a-In–Ga–Zn–O with cation ratio In:Ga:Zn = 3:2:1, O atom (bonded to 2 Ga and 1 Zn; 2.99 Å from the defect) at an O vacancy with one H 2.9 Å away (charge -1; as H on metal; the missing O was bonded to 1 In, 1 Ga and 2 Zn; the metals nearest to the vacant site are Ga at 1.7 Å, In at 1.9 Å, Zn at 2.2 Å, Zn at 2.3 Å and In at 3.6 Å) / r2SCAN (remark: such values missed their lab check; a learned potential made the glass; it may ionize in a larger cell; metals trap two of the electrons, and in HSE06 such forms are almost never as stable as charge +1) / ¹⁷O QCC (C_Q) 6.17 MHz / quadrupole asymmetry parameter η 0.50
a-In–Ga–Zn–O with cation ratio In:Ga:Zn = 1:3:2, O atom (bonded to 1 Ga and 3 Zn; 2.69 Å from the defect) at interstitial H (charge -1; as a hydroxyl; nearest metals Ga at 2.5 Å, Zn at 2.5 Å, Zn at 2.6 Å, Ga at 2.7 Å and In at 2.9 Å) / HSE06 on r²SCAN geometries (remark: such values missed their lab check; a learned potential made the glass; metals trap two of the electrons, and in HSE06 such forms are almost never as stable as charge +1; includes a lasting rearrangement of the glass) / ¹⁷O QCC (C_Q) 3.05 MHz
a-Ga2O3, O atom (bonded to 4 Ga at 1.91 to 2.23 Å), defect-free quenched configuration #8 / r²SCAN with semicore states (remark: such values missed their lab check; a learned potential made the glass) / ¹⁷O QCC (C_Q) 2.24 MHz
a-In–Ga–Zn–O with cation ratio In:Ga:Zn = 3:1:1, O atom (bonded to 3 In at 2.01 to 2.15 Å), defect-free quenched configuration #5 / LAK on r²SCAN geometries (remark: such values missed their lab check; a learned potential made the glass) / ¹⁷O QCC (C_Q) 4.12 MHz
non-crystalline In-Ga oxide of metal composition In:Ga = 1:5, O atom (bonded to 1 In and 2 Ga; 3.13 Å from the defect) at an O vacancy holding two H (charge 0; as two H on metals; the missing O was bonded to 1 In and 2 Ga; nearest metals Ga at 1.6 Å, Ga at 2.1 Å, In at 2.4 Å, Ga at 3.2 Å and Ga at 3.6 Å) / r2SCAN (remark: such values missed their lab check; a learned potential made the glass) / ¹⁷O QCC (C_Q) 4.39 MHz / quadrupole asymmetry parameter η 0.83
a-In–Ga–Zn–O with cation ratio In:Ga:Zn = 2:3:1, O atom (bonded to 2 In and 1 Ga at 1.84 to 2.18 Å), defect-free quenched configuration #8 / r²SCAN with semicore states (remark: such values missed their lab check; a learned potential made the glass) / ¹⁷O QCC (C_Q) 4.80 MHz
non-crystalline Ga-Zn oxide of metal composition Ga:Zn = 1:1, O atom (bonded to 1 Ga and 3 Zn; 3.27 Å from the defect) at an O vacancy (charge 0; the missing O was bonded to 1 Ga and 2 Zn; nearest metals Zn at 1.4 Å, Ga at 1.7 Å, Zn at 1.9 Å, Ga at 3.1 Å and Ga at 3.4 Å) / HSE06 on r²SCAN geometries (remark: such values missed their lab check; a learned potential made the glass) / ¹⁷O QCC (C_Q) 1.89 MHz
non-crystalline In-Ga oxide of metal composition In:Ga = 1:1, O atom (bonded to 3 Ga; 3.44 Å from the defect) at interstitial H (charge -1; as H on metal; nearest metals In at 1.8 Å, In at 2.2 Å, In at 2.5 Å, Ga at 3.0 Å and Ga at 3.2 Å) / LAK on r²SCAN geometries (remark: such values missed their lab check; a learned potential made the glass; usually not the lowest form at this charge) / ¹⁷O QCC (C_Q) 5.04 MHz
non-crystalline In-Zn oxide of metal composition In:Zn = 1:5, O atom (bonded to 2 In and 2 Zn; to 1 In and 3 Zn without the defect; 2.86 Å from the defect) at an O vacancy (charge 0; the missing O was bonded to 1 In and 3 Zn; nearest metals Zn at 1.3 Å, Zn at 1.5 Å, Zn at 2.1 Å, In at 2.6 Å and In at 3.4 Å) / LAK on r²SCAN geometries (remark: such values missed their lab check; a learned potential made the glass; includes a lasting rearrangement of the glass) / ¹⁷O QCC (C_Q) 4.64 MHz
non-crystalline In-Ga oxide of metal composition In:Ga = 2:1, O atom (bonded to 1 In and 2 Ga; 2.59 Å from the defect) at interstitial H (charge -1; as H on metal; nearest metals Ga at 1.8 Å, In at 1.9 Å, Ga at 2.5 Å, Ga at 2.9 Å and Ga at 3.1 Å) / LAK on r²SCAN geometries (remark: such values missed their lab check; a learned potential made the glass; usually not the lowest form at this charge) / ¹⁷O QCC (C_Q) 6.14 MHz
amorphous In-Ga-Zn oxide (In:Ga:Zn = 1:2:1), O atom (bonded to 3 Ga; 2.51 Å from the defect) at an O vacancy with one H 3.3 Å away (charge -1; as H on metal; the missing O was bonded to 2 Ga and 1 Zn; the metals nearest to the vacant site are In at 1.5 Å, Ga at 1.8 Å, Zn at 2.1 Å, In at 3.2 Å and Ga at 3.3 Å) / LAK on r²SCAN geometries (remark: such values missed their lab check; a learned potential made the glass; metals trap two of the electrons, and in HSE06 such forms are almost never as stable as charge +1) / ¹⁷O QCC (C_Q) 5.36 MHz
amorphous In-Zn oxide (In:Zn = 1:2), O atom (bonded to 2 In and 2 Zn; 3.68 Å from the defect) at interstitial H (charge +1; as a hydroxyl; nearest metals Zn at 2.3 Å, Zn at 2.4 Å, In at 2.5 Å, Zn at 2.5 Å and Zn at 2.6 Å) / HSE06 on r²SCAN geometries (remark: such values missed their lab check; a learned potential made the glass) / ¹⁷O QCC (C_Q) 3.09 MHz
non-crystalline Ga-Zn oxide of metal composition Ga:Zn = 5:1, O atom (bonded to 3 Ga at 1.81 to 2.16 Å), defect-free quenched configuration #4 / LAK on r²SCAN geometries (remark: such values missed their lab check; a learned potential made the glass) / ¹⁷O QCC (C_Q) 5.50 MHz
a-In–Ga–Zn–O with cation ratio In:Ga:Zn = 2:1:3, O atom (bonded to 1 In, 1 Ga and 2 Zn; 3.34 Å from the defect) at an O vacancy (charge +2; the missing O was bonded to 1 Ga and 3 Zn; nearest metals Zn at 2.2 Å, Ga at 2.2 Å, Zn at 2.2 Å, Zn at 2.6 Å and Ga at 3.2 Å) / r2SCAN (remark: such values missed their lab check; a learned potential made the glass; includes a lasting rearrangement of the glass) / ¹⁷O QCC (C_Q) -1.73 MHz / quadrupole asymmetry parameter η 0.76
a-In–Ga–Zn–O with cation ratio In:Ga:Zn = 3:1:2, O atom (bonded to 1 Ga and 3 Zn; 3.26 Å from the defect) at an O vacancy holding two H (charge 0; as two H on metals; the missing O was bonded to 2 In, 1 Ga and 1 Zn; nearest metals In at 2.0 Å, In at 2.2 Å, Ga at 2.3 Å, Zn at 2.8 Å and Ga at 3.3 Å) / LAK on r²SCAN geometries (remark: such values missed their lab check; a learned potential made the glass; includes a lasting rearrangement of the glass) / ¹⁷O QCC (C_Q) 1.48 MHz
non-crystalline In-Ga oxide of metal composition In:Ga = 3:1, O atom (bonded to 4 In; 3.80 Å from the defect) at interstitial H (charge -1; as a hydroxyl; nearest metals In at 2.6 Å, In at 2.6 Å, In at 2.7 Å, In at 2.7 Å and In at 3.1 Å) / HSE06 on r²SCAN geometries (remark: such values missed their lab check; a learned potential made the glass; metals trap two of the electrons, and in HSE06 such forms are almost never as stable as charge +1; includes a lasting rearrangement of the glass) / ¹⁷O QCC (C_Q) -1.82 MHz